| Crystal | Symmetry | Case | Functional | Remark | Result |
|---|---|---|---|---|---|
| C2GeInMo4 (11-20) surface | P-6m2, No. 187 | 6.2 Å thick film | HSE06 | - | average DOS within approximately ±0.2 eV of the Fermi level 0.409 states/eV per atom |
| BaPd8P2 | C2/m | (001) surface, 7.5 Å film | HSE06 | - | average DOS within approximately ±0.2 eV of the Fermi level 0.332 states/eV per atom |
| Al5Ni2Ti (1 0 0) surface | I4/mmm, No. 139 | 9.8 Å thick film | LDA | - | average DOS within approximately ±0.2 eV of the Fermi level 0.489 states/eV per atom |
| Mg5AgIn4 | P4/mmm | (110) surface, 9.2 Å film | HSEsol | doubtful: the run may have ended in a false, metastable or unconverged electronic or spin state | average DOS within approximately ±0.2 eV of the Fermi level 0.353 states/eV per atom |
| Al3CoRu2 (1 0 0) surface | P4/nmm, No. 129 | 8.3 Å thick film | r²SCAN | - | average DOS within approximately ±0.2 eV of the Fermi level 0.762 states/eV per atom |
| CHfTeZr (11-20) surface | P-3m1, No. 164 | 8.7 Å thick film | PBEsol | - | average DOS within approximately ±0.2 eV of the Fermi level 0.553 states/eV per atom |
| AlCaMg | P-62m, No. 189 | - | HSE06 | doubtful | average DOS within approximately ±0.2 eV of the Fermi level 0.466 states/eV per atom |
| La6CN2 | P-1 | (110) surface, 6.2 Å film | PBEsol | - | average DOS within approximately ±0.2 eV of the Fermi level 1.008 states/eV per atom |
| CuGeHf2 (0 1 0) surface | P21/m, No. 11 | 7.5 Å thick film | HSE06 | - | average DOS within approximately ±0.2 eV of the Fermi level 0.437 states/eV per atom |
| AuBaGe | - | (11-20) thin film, slab thickness of about 9 Å, indexed in the ordered cell, Ba atoms nearest the surface replaced with La | r²SCAN | - | average DOS within approximately ±0.2 eV of the Fermi level 0.675 states/eV per atom |
| Au8Sn | I4/mmm | (110) surface, 12.5 Å film | LDA | - | average DOS within approximately ±0.2 eV of the Fermi level 0.355 states/eV per atom |
| Ta2NbRu2Cu | P4mm | (110) surface, 4.3 Å film | r2SCAN+SOC | - | average DOS within approximately ±0.2 eV of the Fermi level 0.951 states/eV per atom |
| AlCaSi (1 0 0) surface | I41md, No. 109 | 12.6 Å thick film | HSE06 | - | average DOS within approximately ±0.2 eV of the Fermi level 0.292 states/eV per atom |
| As2LaZn2 | P-3m1, No. 164 | - | HSE06 | - | average DOS within approximately ±0.2 eV of the Fermi level 0.308 states/eV per atom |
| L10 PtV (1 1 0) surface | - | 5.7 Å thick film | WC | - | average DOS within approximately ±0.2 eV of the Fermi level 1.123 states/eV per atom |
| MnPdSi2Y (1 0 0) surface | I-4m2, No. 119 | 4.0 Å thick film | r²SCAN | - | average DOS within approximately ±0.2 eV of the Fermi level 0.376 states/eV per atom; maximum local spin moment 3.999 μ_B |